DFT results

| formula | space group | functional | formation energy per atom [eV/atom] |
|---|---|---|---|
| ikunolite (Bi4S3) | R-3m | r2SCAN+D4 | -0.28 |
| Cs2AgVS4 | Fddd | r2SCAN+rVV10 | -1.16 |